[MACE-MPA-0 (machine-learned potential)] indium gallium aluminum oxide (In₂GaAlO₆) (No. 146), Pb-for-Ga substitution (PbGa), 1 out of 4: substitution energy = 3.54 eV
[SevenNet-0 (machine-learned potential)] Os (P63/mmc), Ir substituting for Os, 1 in 36: substitution energy = -0.01 eV